{"compound": "SnGaFe12", "space_group": "P2/m, no. 10", "method": "PET-OMat-S (machine-learned potential)", "Voigt–Reuss–Hill shear modulus [GPa]": 66.38, "Hill-averaged Young's modulus [GPa]": 170.7, "highest Gamma-point phonon wavenumber of the calculated cell [cm^-1]": 289.7, "mixing energy relative to Fe6Ga and Fe6Sn in the R-3m structure [meV/atom]": 4.453, "VRH Poisson's ratio": 0.286, "longitudinal wave velocity of the polycrystalline aggregate [km s⁻¹]": 5.160}
{"compound": "AgAlSiO4", "space_group": "I-4", "method": "LAK", "calculated max. energy gap near E_F [eV]": 2.772, "calculated energy gap between occupied and unoccupied states [eV]": 2.772}